Relaxed structures from a DFT study of the etch step (*N)SiF3 + Cl2(g) → *NCl + SiClF3(g) (Cl2 breaking the last Si-N back bond; once the site has reacted with 2 HF; the site also has a dative bond) on β-Si3N4(0001) with 6.0 NH2 and 6.0 NH per nm²

They can include metastable forms, forms that only their symmetry keeps from distorting, and reference structures, such as a clean host or a free molecule. Many lattices were held, and may come from another functional. Learned potentials proposed many of the starting structures, and made any amorphous part.

A slab (2 Cl, 3 F, 45 H, 68 N and 45 Si atoms), relaxed in r2SCAN+rVV10 with the first 60 atoms held:
163
Lattice="13.1581 0 0 -6.5791 11.3953 0 0 0 25" pbc="T T F"
H 10.91 0.98 6
H 6.86 1.36 6
H 1.97 1.46 6
H 4.33 4.77 6
H 0.28 5.16 6
H 8.55 5.26 6
H -2.25 8.57 6
H 6.86 8.96 6
H 1.97 9.06 6
H 4.55 1.87 6.36
H -0.66 2.73 6.36
H 9.27 3 6.36
H -2.03 5.66 6.36
H 5.92 6.52 6.36
H 2.69 6.8 6.36
H 4.55 9.46 6.36
H -0.66 10.32 6.36
H -3.89 10.6 6.36
N 8.77 0 7.2
Si 10.49 0.21 7.2
Si 7.73 1.38 7.2
Si 1.52 2.21 7.2
N -0.2 2.39 7.2
N 4.61 2.43 7.2
N 8.75 2.78 7.2
N 2.19 3.8 7.2
Si 3.91 4.01 7.2
Si 1.15 5.18 7.2
Si 8.1 6.01 7.2
N -1.97 6.22 7.2
N 6.38 6.19 7.2
N 2.17 6.58 7.2
N 8.768 7.6 7.2
Si -2.67 7.81 7.2
Si 7.73 8.98 7.2
Si 1.52 9.8 7.2
N -0.2 9.99 7.2
N 4.61 10.02 7.2
N -4.41 10.38 7.2
N 4.39 0 8.65
N 10.98 1.02 8.65
N 1.97 1.37 8.65
N 6.78 1.41 8.65
Si 5.06 1.59 8.65
Si -1.15 2.42 8.65
Si 9.25 3.59 8.65
N -2.19 3.8 8.65
N 4.41 4.82 8.65
N 0.2 5.2 8.65
N 8.55 5.17 8.65
Si -1.52 5.39 8.65
Si 5.43 6.22 8.65
Si 2.67 7.38 8.65
N 4.39 7.6 8.65
N -2.17 8.62 8.65
N 1.97 8.97 8.65
N 6.78 9 8.65
Si 5.06 9.19 8.65
Si -1.15 10.02 8.65
Si -3.91 11.18 8.65
N 8.769 0.004 10.125
Si 10.488 0.198 10.102
Si 7.738 1.396 10.103
Si 1.51 2.214 10.094
N -0.217 2.4 10.094
N 4.635 2.418 10.097
N 8.761 2.798 10.098
Si 3.929 3.997 10.119
Si 1.165 5.186 10.092
Si 8.085 6.006 10.103
N -1.95 6.213 10.099
N 6.357 6.181 10.098
N 2.177 6.594 10.101
N -4.383 7.593 10.127
Si -2.662 7.799 10.106
Si 7.739 8.981 10.104
Si 1.507 9.811 10.099
N -0.214 9.986 10.093
N 4.619 10.01 10.098
N -4.39 10.373 10.093
N 2.203 3.804 10.166
N 2.018 1.348 11.46
Si -1.17 2.406 11.543
N 0.223 5.19 11.547
N 10.975 1.005 11.554
N 6.798 1.426 11.557
Si 5.076 1.568 11.551
Si 9.246 3.608 11.559
N 4.406 4.795 11.593
N 8.551 5.186 11.555
Si -1.505 5.387 11.562
Si 5.418 6.208 11.566
Si 2.663 7.42 11.557
N -2.155 8.593 11.557
N 1.961 8.99 11.554
N 6.805 9.018 11.561
Si 5.087 9.185 11.56
Si -1.147 9.992 11.56
Si -3.892 11.178 11.552
N -2.191 3.801 11.66
N 4.382 7.597 11.657
N -2.173 11.374 11.652
H 2.253 1.978 12.225
N -0.193 2.433 12.943
N 4.527 2.418 12.924
N 8.744 2.736 12.942
N 6.457 6.255 12.914
N -0.142 10.002 12.94
N 4.58 10.059 12.937
Si 10.476 0.223 13.021
Si 7.717 1.369 13.024
H 0.453 1.655 13.025
Si 1.181 5.147 12.963
Si 8.143 6.038 13.011
N -1.977 6.255 12.956
N 2.129 6.564 12.952
Si -2.65 7.837 13.039
Si 7.737 8.983 13.033
Si 1.549 9.814 13.025
N -4.432 10.377 12.961
Si 3.982 4.023 13.097
N 8.772 0.013 13.177
N -4.356 7.622 13.176
N 2.281 3.921 13.462
H 9.477 2.739 13.648
H -2.431 5.642 13.636
H 2.909 6.489 13.609
H 6.106 6.91 13.615
H 4.194 9.428 13.64
H -0.506 10.657 13.632
H 4.184 1.8 13.652
H -3.736 10.407 13.705
H -0.784 2.457 13.764
N 6.719 1.3 14.428
H -0.654 4.547 14.415
N 4.584 4.902 14.443
N 8.697 5.204 14.424
N -2.214 8.732 14.437
N 6.735 8.874 14.435
N 2.134 9.007 14.433
N 10.912 1.068 14.479
N 0.286 4.918 14.503
H 5.571 5.1 14.496
H 6.059 2.045 14.603
H 8.337 4.273 14.589
H 1.841 8.059 14.613
H -1.241 8.924 14.623
H 6.094 9.638 14.598
H 11.849 0.977 14.852
Si 1.697 3.566 15.055
H 0.225 5.746 15.089
H 10.251 0.905 15.229
H 7.171 1.001 15.281
H 4.183 4.704 15.35
H 8.66 5.762 15.268
H -2.732 8.535 15.282
H 7.245 8.659 15.283
H 2.146 9.562 15.278
F 2.866 2.43 15.4
F 0.514 2.606 15.583
F 2.14 4.574 16.236
Cl 2.567 0.082 16.459
Cl -4.16 9.665 17.299

A slab (2 Cl, 3 F, 45 H, 68 N and 45 Si atoms), relaxed in r2SCAN+rVV10 with the first 60 atoms held:
163
Lattice="13.1581 0 0 -6.5791 11.3953 0 0 0 25" pbc="T T F"
H 10.91 0.98 6
H 6.86 1.36 6
H 1.97 1.46 6
H 4.33 4.77 6
H 0.28 5.16 6
H 8.55 5.26 6
H -2.25 8.57 6
H 6.86 8.96 6
H 1.97 9.06 6
H 4.55 1.87 6.36
H -0.66 2.73 6.36
H 9.27 3 6.36
H -2.03 5.66 6.36
H 5.92 6.52 6.36
H 2.69 6.8 6.36
H 4.55 9.46 6.36
H -0.66 10.32 6.36
H -3.89 10.6 6.36
N 8.77 0 7.2
Si 10.49 0.21 7.2
Si 7.73 1.38 7.2
Si 1.52 2.21 7.2
N -0.2 2.39 7.2
N 4.61 2.43 7.2
N 8.75 2.78 7.2
N 2.19 3.8 7.2
Si 3.91 4.01 7.2
Si 1.15 5.18 7.2
Si 8.1 6.01 7.2
N -1.97 6.22 7.2
N 6.38 6.19 7.2
N 2.17 6.58 7.2
N 8.768 7.6 7.2
Si -2.67 7.81 7.2
Si 7.73 8.98 7.2
Si 1.52 9.8 7.2
N -0.2 9.99 7.2
N 4.61 10.02 7.2
N -4.41 10.38 7.2
N 4.39 0 8.65
N 10.98 1.02 8.65
N 1.97 1.37 8.65
N 6.78 1.41 8.65
Si 5.06 1.59 8.65
Si -1.15 2.42 8.65
Si 9.25 3.59 8.65
N -2.19 3.8 8.65
N 4.41 4.82 8.65
N 0.2 5.2 8.65
N 8.55 5.17 8.65
Si -1.52 5.39 8.65
Si 5.43 6.22 8.65
Si 2.67 7.38 8.65
N 4.39 7.6 8.65
N -2.17 8.62 8.65
N 1.97 8.97 8.65
N 6.78 9 8.65
Si 5.06 9.19 8.65
Si -1.15 10.02 8.65
Si -3.91 11.18 8.65
Si 10.49 0.198 10.106
Si 7.741 1.383 10.099
Si 1.51 2.212 10.101
N -0.218 2.408 10.099
N 4.635 2.418 10.096
N 8.753 2.795 10.093
Si 3.925 3.997 10.115
Si 1.165 5.189 10.106
Si 8.087 6.013 10.092
N -1.956 6.222 10.103
N 6.364 6.184 10.094
N 2.174 6.592 10.102
N -4.38 7.595 10.107
Si -2.67 7.814 10.099
Si 7.735 8.981 10.099
Si 1.512 9.803 10.104
N -0.212 9.982 10.094
N 4.616 10.01 10.095
N -4.386 10.372 10.107
N 2.194 11.393 10.12
N 2.198 3.806 10.161
N 2.024 1.359 11.474
Si 5.092 1.573 11.549
N 8.563 5.195 11.545
Si -1.495 5.351 11.511
N 6.788 8.966 11.533
N 10.971 1.011 11.555
N 6.809 1.41 11.552
Si -1.174 2.405 11.55
Si 9.229 3.6 11.551
N 10.947 3.806 11.637
N 4.427 4.801 11.571
N 0.217 5.214 11.58
Si 5.42 6.218 11.556
Si 2.661 7.403 11.568
N -2.167 8.614 11.553
N 1.961 8.975 11.556
Si 5.079 9.181 11.554
Si -1.135 10.011 11.565
Si -3.896 11.184 11.576
N 4.378 7.592 11.652
N -2.17 11.384 11.653
H 2.273 2.005 12.221
N 4.612 2.444 12.93
N 8.741 2.742 12.944
N 6.434 6.219 12.93
N 2.151 6.51 12.949
N -0.13 9.98 12.944
N 4.616 10.072 12.924
Si 10.496 0.221 13.04
Si 7.727 1.357 13.023
N -0.248 2.52 12.974
Si 1.17 5.112 13.037
Si 8.114 6.038 12.986
N -1.995 6.261 12.995
Si -2.725 7.942 13.036
Si 7.693 8.986 13.019
Si 1.572 9.809 13.032
N -4.46 10.37 12.973
H 0.45 1.797 13.115
Si 4.05 4.044 13.081
N -4.387 7.622 13.087
N 8.785 0.01 13.154
N 2.338 3.888 13.348
H -2.669 5.668 13.537
H 9.502 2.705 13.623
H -1.165 6.233 13.622
H 2.914 6.489 13.63
H 6.07 6.862 13.636
H 4.308 1.827 13.676
H 4.413 9.461 13.711
H -0.499 10.605 13.66
H -0.887 2.432 13.764
H -4.585 10.959 13.809
N 6.75 1.278 14.44
N 0.132 5.186 14.448
N 8.799 5.253 14.367
N 6.728 8.841 14.435
N 2.158 9.01 14.43
N 10.943 1.064 14.479
H -0.362 4.295 14.518
N 4.549 4.901 14.473
N -2.203 8.529 14.536
H 8.522 4.301 14.566
H 6.144 2.053 14.668
Cl 2.065 2.727 14.65
H 5.522 5.064 14.672
H 1.815 8.097 14.674
H -1.231 8.761 14.68
H 6.391 9.738 14.788
H 11.873 0.862 14.879
H -2.802 9.2 15
H 10.263 0.957 15.223
H 8.841 5.815 15.209
H 7.285 8.455 15.193
H 7.22 0.93 15.266
H 4.005 4.738 15.31
H 2.269 9.582 15.257
Cl 0.761 0.342 15.74
Si 0.587 5.737 15.976
F 2.147 5.719 16.212
F 0.19 7.251 16.178
F -0.119 4.898 17.095

A slab (2 Cl, 3 F, 45 H, 68 N and 45 Si atoms), relaxed in r2SCAN+rVV10 with the first 60 atoms held:
163
Lattice="13.1581 0 0 -6.5791 11.3953 0 0 0 25" pbc="T T F"
H 10.91 0.98 6
H 6.86 1.36 6
H 1.97 1.46 6
H 4.33 4.77 6
H 0.28 5.16 6
H 8.55 5.26 6
H -2.25 8.57 6
H 6.86 8.96 6
H 1.97 9.06 6
H 4.55 1.87 6.36
H -0.66 2.73 6.36
H 9.27 3 6.36
H -2.03 5.66 6.36
H 5.92 6.52 6.36
H 2.69 6.8 6.36
H 4.55 9.46 6.36
H -0.66 10.32 6.36
H -3.89 10.6 6.36
N 8.77 0 7.2
Si 10.49 0.21 7.2
Si 7.73 1.38 7.2
Si 1.52 2.21 7.2
N -0.2 2.39 7.2
N 4.61 2.43 7.2
N 8.75 2.78 7.2
N 2.19 3.8 7.2
Si 3.91 4.01 7.2
Si 1.15 5.18 7.2
Si 8.1 6.01 7.2
N -1.97 6.22 7.2
N 6.38 6.19 7.2
N 2.17 6.58 7.2
N 8.768 7.6 7.2
Si -2.67 7.81 7.2
Si 7.73 8.98 7.2
Si 1.52 9.8 7.2
N -0.2 9.99 7.2
N 4.61 10.02 7.2
N -4.41 10.38 7.2
N 4.39 0 8.65
N 10.98 1.02 8.65
N 1.97 1.37 8.65
N 6.78 1.41 8.65
Si 5.06 1.59 8.65
Si -1.15 2.42 8.65
Si 9.25 3.59 8.65
N -2.19 3.8 8.65
N 4.41 4.82 8.65
N 0.2 5.2 8.65
N 8.55 5.17 8.65
Si -1.52 5.39 8.65
Si 5.43 6.22 8.65
Si 2.67 7.38 8.65
N 4.39 7.6 8.65
N -2.17 8.62 8.65
N 1.97 8.97 8.65
N 6.78 9 8.65
Si 5.06 9.19 8.65
Si -1.15 10.02 8.65
Si -3.91 11.18 8.65
N 8.775 -0.001 10.124
Si 10.493 0.198 10.104
Si 7.741 1.387 10.099
Si 1.509 2.211 10.097
N -0.218 2.4 10.099
N 4.634 2.416 10.1
N 8.753 2.794 10.093
Si 3.924 3.996 10.115
Si 1.159 5.186 10.101
Si 8.086 6.008 10.101
N -1.952 6.217 10.095
N 6.36 6.188 10.094
N 2.176 6.589 10.095
N -4.382 7.595 10.125
Si -2.663 7.803 10.106
Si 7.74 8.983 10.104
Si 1.509 9.807 10.102
N -0.214 9.985 10.096
N 4.624 10.011 10.098
N -4.39 10.377 10.098
N 2.199 3.803 10.165
N 2.021 1.351 11.468
Si -1.177 2.414 11.547
Si -1.517 5.374 11.543
Si 2.669 7.41 11.546
N 10.982 1.001 11.561
N 6.805 1.405 11.554
Si 5.089 1.57 11.551
Si 9.23 3.607 11.551
N 10.948 3.8 11.632
N 4.414 4.801 11.576
N 0.216 5.197 11.566
N 8.537 5.186 11.553
Si 5.42 6.217 11.556
N 4.385 7.6 11.644
N -2.153 8.591 11.563
N 1.962 8.979 11.553
N 6.807 9.016 11.561
Si 5.09 9.185 11.558
Si -1.143 9.992 11.567
Si -3.891 11.178 11.562
N -2.171 11.378 11.667
H 2.308 1.993 12.205
N 4.588 2.448 12.928
N 8.741 2.723 12.93
N 6.436 6.234 12.916
N 2.153 6.519 12.915
N -0.138 9.982 12.947
N 4.588 10.05 12.942
Si 10.473 0.209 13.023
Si 7.723 1.353 13.023
H 0.503 1.802 13.03
N -0.229 2.502 12.97
Si 1.173 5.141 13.002
Si 8.118 6.027 13.018
N -2.021 6.225 12.955
Si -2.667 7.836 13.037
Si 7.733 8.973 13.036
Si 1.555 9.791 13.033
N -4.424 10.361 12.966
Si 4.045 4.053 13.092
N -4.367 7.608 13.165
N 2.193 11.392 13.169
N 2.31 3.891 13.377
H -2.584 5.606 13.554
H 6.073 6.862 13.633
H 4.179 9.415 13.63
H 4.36 1.833 13.701
H 9.44 2.796 13.664
H 2.85 6.548 13.657
H -3.725 10.378 13.708
H -0.515 10.6 13.663
H -0.86 2.359 13.758
H -0.761 5.798 14.033
N 6.747 1.3 14.444
N 0.047 5.212 14.407
N 8.665 5.194 14.409
N 6.737 8.85 14.437
N 2.164 8.991 14.428
N 10.956 1.03 14.481
H -0.384 4.285 14.481
N 4.548 4.879 14.487
N -2.205 8.692 14.454
H 8.347 4.263 14.627
H -1.214 8.823 14.607
H 6.073 9.588 14.618
H 6.182 2.102 14.686
H 5.508 5.097 14.693
H 1.846 8.071 14.7
Cl 2.066 2.9 14.789
H 11.849 0.764 14.88
H 10.264 1.035 15.219
H 8.953 5.705 15.231
H 2.23 9.578 15.249
H 7.196 0.915 15.265
H 3.931 4.931 15.285
H -2.611 8.294 15.295
H 7.229 8.585 15.281
F 1.972 6.084 15.716
Si 0.389 5.801 16.118
F 0.106 7.361 16.343
Cl -1.76 5.349 16.543
F 0.802 4.817 17.3

A slab (2 Cl, 3 F, 45 H, 68 N and 45 Si atoms), relaxed in r2SCAN+rVV10 with the first 60 atoms held:
163
Lattice="13.1581 0 0 -6.5791 11.3953 0 0 0 25" pbc="T T F"
H 10.91 0.98 6
H 6.86 1.36 6
H 1.97 1.46 6
H 4.33 4.77 6
H 0.28 5.16 6
H 8.55 5.26 6
H -2.25 8.57 6
H 6.86 8.96 6
H 1.97 9.06 6
H 4.55 1.87 6.36
H -0.66 2.73 6.36
H 9.27 3 6.36
H -2.03 5.66 6.36
H 5.92 6.52 6.36
H 2.69 6.8 6.36
H 4.55 9.46 6.36
H -0.66 10.32 6.36
H -3.89 10.6 6.36
N 8.77 0 7.2
Si 10.49 0.21 7.2
Si 7.73 1.38 7.2
Si 1.52 2.21 7.2
N -0.2 2.39 7.2
N 4.61 2.43 7.2
N 8.75 2.78 7.2
N 2.19 3.8 7.2
Si 3.91 4.01 7.2
Si 1.15 5.18 7.2
Si 8.1 6.01 7.2
N -1.97 6.22 7.2
N 6.38 6.19 7.2
N 2.17 6.58 7.2
N 8.768 7.6 7.2
Si -2.67 7.81 7.2
Si 7.73 8.98 7.2
Si 1.52 9.8 7.2
N -0.2 9.99 7.2
N 4.61 10.02 7.2
N -4.41 10.38 7.2
N 4.39 0 8.65
N 10.98 1.02 8.65
N 1.97 1.37 8.65
N 6.78 1.41 8.65
Si 5.06 1.59 8.65
Si -1.15 2.42 8.65
Si 9.25 3.59 8.65
N -2.19 3.8 8.65
N 4.41 4.82 8.65
N 0.2 5.2 8.65
N 8.55 5.17 8.65
Si -1.52 5.39 8.65
Si 5.43 6.22 8.65
Si 2.67 7.38 8.65
N 4.39 7.6 8.65
N -2.17 8.62 8.65
N 1.97 8.97 8.65
N 6.78 9 8.65
Si 5.06 9.19 8.65
Si -1.15 10.02 8.65
Si -3.91 11.18 8.65
N 8.769 0.005 10.125
Si 10.488 0.198 10.102
Si 7.737 1.396 10.103
Si 1.51 2.213 10.095
N -0.217 2.399 10.094
N 4.635 2.417 10.097
N 8.76 2.798 10.099
Si 3.929 3.997 10.119
Si 1.166 5.186 10.091
Si 8.085 6.006 10.103
N -1.951 6.214 10.099
N 6.357 6.18 10.099
N 2.177 6.595 10.101
N -4.383 7.592 10.128
Si -2.663 7.799 10.105
Si 7.74 8.981 10.103
Si 1.508 9.812 10.099
N -0.214 9.986 10.093
N 4.62 10.01 10.098
N -4.39 10.373 10.094
N 2.203 3.804 10.166
N 2.017 1.347 11.461
Si -1.17 2.406 11.543
N 0.222 5.19 11.546
N 10.975 1.005 11.554
N 6.798 1.424 11.558
Si 5.076 1.569 11.552
Si 9.245 3.607 11.559
N 4.405 4.795 11.593
N 8.551 5.186 11.555
Si -1.506 5.387 11.561
Si 5.418 6.208 11.566
Si 2.662 7.421 11.556
N -2.155 8.593 11.557
N 1.963 8.991 11.554
N 6.805 9.017 11.56
Si 5.087 9.185 11.559
Si -1.146 9.992 11.56
Si -3.892 11.178 11.553
N -2.191 3.801 11.66
N 4.382 7.597 11.657
N -2.173 11.374 11.653
H 2.25 1.977 12.227
N -0.197 2.431 12.946
N 4.527 2.419 12.925
N 8.744 2.736 12.942
N 6.457 6.255 12.914
N -0.142 9.999 12.941
N 4.581 10.058 12.937
Si 10.476 0.223 13.022
Si 7.717 1.369 13.024
H 0.447 1.651 13.033
Si 1.18 5.151 12.961
Si 8.143 6.038 13.01
N -1.977 6.254 12.956
N 2.126 6.568 12.952
Si -2.649 7.836 13.037
Si 7.737 8.982 13.032
Si 1.55 9.814 13.025
N -4.431 10.375 12.96
Si 3.979 4.023 13.098
N 8.772 0.013 13.177
N -4.356 7.622 13.176
N 2.277 3.922 13.459
H 9.479 2.735 13.646
H -2.437 5.643 13.633
H 2.906 6.492 13.608
H 6.106 6.91 13.615
H 4.19 9.427 13.638
H -0.505 10.654 13.634
H 4.186 1.801 13.655
H -3.733 10.402 13.703
H -0.792 2.457 13.764
N 6.72 1.297 14.429
H -0.657 4.548 14.407
N 4.58 4.902 14.443
N 8.698 5.203 14.422
N -2.212 8.729 14.437
N 6.733 8.871 14.433
N 2.137 9.008 14.433
N 10.911 1.066 14.481
N 0.282 4.921 14.5
H 5.568 5.099 14.499
H 6.062 2.043 14.609
H 8.344 4.268 14.576
H 1.843 8.06 14.616
H -1.238 8.915 14.622
H 6.087 9.634 14.585
H 11.85 0.975 14.85
Si 1.69 3.568 15.052
H 0.215 5.75 15.083
H 10.253 0.895 15.232
H 7.176 0.996 15.28
H 4.171 4.722 15.35
H 8.644 5.755 15.269
H -2.729 8.52 15.28
H 7.25 8.678 15.282
H 2.153 9.564 15.277
F 2.849 2.422 15.395
F 0.502 2.617 15.588
F 2.141 4.577 16.228
Cl 2.505 0.055 16.432
Cl -4.225 9.636 17.267

A slab (1 Cl, 45 H, 68 N and 44 Si atoms), relaxed in r2SCAN+rVV10 with the first 60 atoms held:
158
Lattice="13.1581 0 0 -6.5791 11.3953 0 0 0 25" pbc="T T F"
H 10.91 0.98 6
H 6.86 1.36 6
H 1.97 1.46 6
H 4.33 4.77 6
H 0.28 5.16 6
H 8.55 5.26 6
H -2.25 8.57 6
H 6.86 8.96 6
H 1.97 9.06 6
H 4.55 1.87 6.36
H -0.66 2.73 6.36
H 9.27 3 6.36
H -2.03 5.66 6.36
H 5.92 6.52 6.36
H 2.69 6.8 6.36
H 4.55 9.46 6.36
H -0.66 10.32 6.36
H -3.89 10.6 6.36
N 8.77 0 7.2
Si 10.49 0.21 7.2
Si 7.73 1.38 7.2
Si 1.52 2.21 7.2
N -0.2 2.39 7.2
N 4.61 2.43 7.2
N 8.75 2.78 7.2
N 2.19 3.8 7.2
Si 3.91 4.01 7.2
Si 1.15 5.18 7.2
Si 8.1 6.01 7.2
N -1.97 6.22 7.2
N 6.38 6.19 7.2
N 2.17 6.58 7.2
N 8.768 7.6 7.2
Si -2.67 7.81 7.2
Si 7.73 8.98 7.2
Si 1.52 9.8 7.2
N -0.2 9.99 7.2
N 4.61 10.02 7.2
N -4.41 10.38 7.2
N 4.39 0 8.65
N 10.98 1.02 8.65
N 1.97 1.37 8.65
N 6.78 1.41 8.65
Si 5.06 1.59 8.65
Si -1.15 2.42 8.65
Si 9.25 3.59 8.65
N -2.19 3.8 8.65
N 4.41 4.82 8.65
N 0.2 5.2 8.65
N 8.55 5.17 8.65
Si -1.52 5.39 8.65
Si 5.43 6.22 8.65
Si 2.67 7.38 8.65
N 4.39 7.6 8.65
N -2.17 8.62 8.65
N 1.97 8.97 8.65
N 6.78 9 8.65
Si 5.06 9.19 8.65
Si -1.15 10.02 8.65
Si -3.91 11.18 8.65
N 8.769 0 10.126
Si 10.489 0.2 10.101
Si 7.741 1.393 10.1
Si 1.499 2.212 10.095
N -0.225 2.395 10.099
N 4.634 2.42 10.096
N 8.758 2.797 10.097
Si 3.92 3.997 10.11
Si 1.157 5.186 10.113
Si 8.089 6.004 10.103
N -1.948 6.215 10.099
N 6.364 6.188 10.093
N 2.181 6.587 10.094
N -4.383 7.592 10.132
Si -2.662 7.798 10.104
Si 7.74 8.982 10.103
Si 1.507 9.807 10.099
N -0.216 9.984 10.095
N 4.619 10.013 10.094
N -4.388 10.373 10.095
N 2.198 3.802 10.167
N 2.024 1.347 11.457
Si 5.082 1.572 11.545
Si 2.678 7.409 11.542
N 10.974 1.001 11.553
N 6.799 1.414 11.553
Si -1.173 2.404 11.567
Si 9.247 3.603 11.561
N 4.421 4.806 11.571
N 0.225 5.209 11.584
N 8.537 5.18 11.558
Si -1.505 5.384 11.563
Si 5.427 6.224 11.553
N 4.393 7.607 11.64
N -2.167 8.601 11.557
N 1.955 8.971 11.55
N 6.804 9.027 11.561
Si 5.084 9.197 11.558
Si -1.15 9.994 11.561
Si -3.891 11.18 11.554
N -2.192 3.803 11.653
N -2.172 11.381 11.664
H 2.276 1.99 12.204
N 4.56 2.444 12.923
N 8.748 2.725 12.941
N 6.438 6.249 12.922
N -2.03 6.256 12.936
N 2.201 6.514 12.917
N -0.15 9.989 12.945
N 4.567 10.059 12.938
Si 10.469 0.232 13.026
Si 7.725 1.356 13.015
N -0.271 2.346 12.991
Si 8.128 6.033 13.012
Si -2.679 7.838 13.024
Si 7.727 8.993 13.033
Si 1.544 9.796 13.017
N -4.423 10.374 12.966
H 0.527 1.74 13.082
Si 4.015 4.052 13.065
Si 1.126 5.199 13.064
N -4.382 7.624 13.183
N 2.184 11.384 13.171
N 2.283 3.907 13.371
H 9.508 2.658 13.622
H -0.291 3.115 13.647
H -2.474 5.624 13.605
H 2.951 6.492 13.608
H 6.094 6.923 13.609
H 4.174 9.421 13.631
H -0.499 10.659 13.631
H 4.275 1.817 13.667
H -3.706 10.371 13.69
N 6.725 1.294 14.43
N 0.111 5.151 14.438
N 8.68 5.194 14.417
N -2.229 8.724 14.437
N 6.718 8.895 14.434
N 2.111 8.961 14.422
N 10.831 1.115 14.463
H 8.399 4.23 14.532
N 4.536 4.91 14.461
H -0.631 5.834 14.493
H 11.775 1.45 14.595
H 6.137 2.097 14.612
H 5.519 5.115 14.57
H 1.777 8.02 14.578
H -1.245 8.902 14.587
H 6.082 9.668 14.584
Cl 2.098 2.906 14.799
H 10.421 0.742 15.308
H 7.238 1.039 15.265
H 4.106 4.621 15.33
H 0.523 4.931 15.332
H 8.617 5.713 15.283
H -2.686 8.416 15.286
H 7.228 8.682 15.282
H 2.079 9.506 15.273

A slab (1 Cl, 45 H, 68 N and 44 Si atoms), relaxed in r2SCAN+rVV10 with the first 60 atoms held:
158
Lattice="13.1581 0 0 -6.5791 11.3953 0 0 0 25" pbc="T T F"
H 10.91 0.98 6
H 6.86 1.36 6
H 1.97 1.46 6
H 4.33 4.77 6
H 0.28 5.16 6
H 8.55 5.26 6
H -2.25 8.57 6
H 6.86 8.96 6
H 1.97 9.06 6
H 4.55 1.87 6.36
H -0.66 2.73 6.36
H 9.27 3 6.36
H -2.03 5.66 6.36
H 5.92 6.52 6.36
H 2.69 6.8 6.36
H 4.55 9.46 6.36
H -0.66 10.32 6.36
H -3.89 10.6 6.36
N 8.77 0 7.2
Si 10.49 0.21 7.2
Si 7.73 1.38 7.2
Si 1.52 2.21 7.2
N -0.2 2.39 7.2
N 4.61 2.43 7.2
N 8.75 2.78 7.2
N 2.19 3.8 7.2
Si 3.91 4.01 7.2
Si 1.15 5.18 7.2
Si 8.1 6.01 7.2
N -1.97 6.22 7.2
N 6.38 6.19 7.2
N 2.17 6.58 7.2
N 8.768 7.6 7.2
Si -2.67 7.81 7.2
Si 7.73 8.98 7.2
Si 1.52 9.8 7.2
N -0.2 9.99 7.2
N 4.61 10.02 7.2
N -4.41 10.38 7.2
N 4.39 0 8.65
N 10.98 1.02 8.65
N 1.97 1.37 8.65
N 6.78 1.41 8.65
Si 5.06 1.59 8.65
Si -1.15 2.42 8.65
Si 9.25 3.59 8.65
N -2.19 3.8 8.65
N 4.41 4.82 8.65
N 0.2 5.2 8.65
N 8.55 5.17 8.65
Si -1.52 5.39 8.65
Si 5.43 6.22 8.65
Si 2.67 7.38 8.65
N 4.39 7.6 8.65
N -2.17 8.62 8.65
N 1.97 8.97 8.65
N 6.78 9 8.65
Si 5.06 9.19 8.65
Si -1.15 10.02 8.65
Si -3.91 11.18 8.65
N 8.769 0 10.126
Si 10.489 0.2 10.101
Si 7.741 1.393 10.1
Si 1.499 2.212 10.095
N -0.225 2.395 10.099
N 4.634 2.42 10.096
N 8.758 2.797 10.097
Si 3.919 3.997 10.11
Si 1.157 5.186 10.113
Si 8.089 6.004 10.102
N -1.948 6.215 10.099
N 6.364 6.188 10.093
N 2.181 6.587 10.094
N -4.383 7.592 10.132
Si -2.662 7.798 10.104
Si 7.74 8.982 10.103
Si 1.507 9.807 10.1
N -0.216 9.984 10.095
N 4.62 10.013 10.094
N -4.388 10.373 10.095
N 2.197 3.802 10.167
N 2.023 1.346 11.457
Si 5.082 1.572 11.545
Si 2.678 7.409 11.542
N 10.975 1.001 11.553
N 6.799 1.414 11.553
Si -1.173 2.404 11.567
Si 9.247 3.603 11.561
N 4.421 4.806 11.571
N 0.225 5.209 11.584
N 8.538 5.18 11.558
Si -1.504 5.384 11.563
Si 5.426 6.224 11.553
N 4.393 7.607 11.64
N -2.167 8.601 11.557
N 1.955 8.972 11.551
N 6.804 9.027 11.561
Si 5.085 9.197 11.558
Si -1.15 9.994 11.561
Si -3.891 11.18 11.554
N -2.192 3.803 11.652
N -2.172 11.381 11.664
H 2.27 1.988 12.206
N 4.56 2.444 12.923
N 8.748 2.725 12.94
N 6.438 6.249 12.922
N -2.03 6.256 12.936
N 2.201 6.514 12.917
N -0.15 9.99 12.945
N 4.568 10.059 12.938
Si 10.469 0.233 13.026
Si 7.725 1.357 13.015
N -0.27 2.352 12.99
Si 8.128 6.033 13.012
Si -2.679 7.838 13.024
Si 7.727 8.992 13.033
Si 1.544 9.796 13.018
N -4.422 10.372 12.965
H 0.519 1.737 13.094
Si 4.016 4.052 13.066
Si 1.126 5.199 13.065
N -4.382 7.624 13.184
N 2.184 11.385 13.171
N 2.285 3.91 13.374
H 9.508 2.66 13.621
H -2.474 5.623 13.605
H 2.951 6.493 13.607
H 6.093 6.919 13.61
H 4.176 9.422 13.631
H -0.5 10.658 13.632
H 4.278 1.817 13.668
H -0.301 3.113 13.654
H -3.703 10.368 13.688
N 6.726 1.297 14.431
N 0.11 5.152 14.439
N 8.679 5.194 14.418
N -2.229 8.723 14.437
N 6.718 8.894 14.434
N 2.111 8.962 14.422
N 10.831 1.114 14.464
H 8.397 4.23 14.534
N 4.539 4.909 14.462
H -0.63 5.838 14.491
H 11.774 1.441 14.608
H 6.14 2.101 14.614
H 5.522 5.107 14.576
H 1.777 8.021 14.579
H -1.245 8.898 14.589
H 6.084 9.667 14.585
Cl 2.097 2.905 14.798
H 10.408 0.745 15.306
H 7.238 1.038 15.265
H 4.104 4.622 15.329
H 0.526 4.94 15.333
H 8.618 5.714 15.283
H -2.687 8.414 15.285
H 7.23 8.681 15.282
H 2.083 9.507 15.273
